DFT results

decomposition of the TaF adsorbate to Ta and F adatoms on silicon-terminated TaSi2(10-12) by harmonic transition-state theory on optB88-vdW//rev-vdW-DF2 (remark: the same calculation in rev-vdW-DF2 missed its lab check on barriers) → log10 of the forward rate constant in s⁻¹ (200 °C) -1.2, log10 of the forward rate constant in s⁻¹ (300 °C) 1.3, log10 of the forward rate constant in s⁻¹ (400 °C) 3.1, log10 of the backward rate constant in s⁻¹ (300 °C, per site at unit coverages) 13.1
the reaction Al(C2H5)F* → Al(C2H5)* + F* on Al/Co-terminated CoAl(110) by rev-vdW-DF2 (remark: this method puts whole depositions too far uphill) → reaction energy (each species adsorbed separately) 0.56 eV
β-Si3N4 [P63/m], Y dopant on a Si site, charge -2, spin 1/2, about Cs symmetry, nucleus: Si with 4 N at 1.62 to 1.76 Å, 3.07 Å from the atom with the most spin, mean of 2 alike by HSE06 (remark: this charge is never the stable one) → net spin on the atom (in its Voronoi cell) 0.013 electrons, net s spin on the atom (in its PAW sphere) 0.006 electrons, net p spin on the atom (in its PAW sphere) 0.007 electrons, net d spin on the atom (in its PAW sphere) 0.001 electrons
amorphous In-Ga-Zn oxide (In:Ga:Zn = 5:1:6), In atom (bonded to 5 O at 2.12 to 2.23 Å), defect-free, quenched sample 4 by LAK on r2SCAN geometries (remark: such values missed their lab check, which had only other elements; a learned potential made the glass) → quadrupole coupling C_Q of ¹¹⁵In 92 MHz
RhAl [Pm-3m], freestanding (100) thin film (t = 0.45 nm), 3 atomic layers, both faces Al-terminated, 300 K, current along [010] by PBEsol on rescaled r2SCAN geometries (remark: not checked against measurements; the relaxation wasn't fully converged; functionals differ widely on its moments) → ballistic conductance per width 7.12 G₀/nm, ballistic conductance per cross-sectional area 1.24 ×10¹⁵ S/m², ratio to the bulk's ballistic conductance per area 2.57, ratio to the bulk's conductivity (at the same constant relaxation time) 1.66, share of the ballistic conductance in the majority spin channel 53 %
polar orthorhombic (Pca21) HfO2 with uncompensated vacancies on 6.25% of the O sites, stress-free, Hf32O60 cell, uniform polarization reversal through the tetragonal structure by LDA (remark: not checked against measurements) → switching barrier 68.5 meV per formula unit, energy of the reversed state relative to the start, with the dopants left in place 0.2 meV per formula unit, spontaneous polarization (half the charge switched along c) 60.0 μC/cm²
O vacancy plus 2 extra H atoms near the interface between (001)-oriented bixbyite In2O3 and an amorphous Al2O3 overlayer, 7.3 Å into the bixbyite In2O3 from interface 1 by r²SCAN (remark: one site in one model; the passivant doesn't stay bonded at the defect; this method missed its lab check) → O-H bond length (charge state +4) 0.970 Å, harmonic O-H stretch wavenumber (charge state +4) 3634 cm-1, anharmonic O-H stretch wavenumber (charge state +4) 3425 cm-1, harmonic O-D stretch wavenumber (charge state +4) 2645 cm-1, anharmonic O-D stretch wavenumber (charge state +4) 2534 cm-1
CCl2 + Br channel of gas-phase CCl2Br dissociation by r2SCAN-D4//ωB97X-D3(BJ) (remark: not checked against measurements) → bond dissociation energy at 0 K 2.45 eV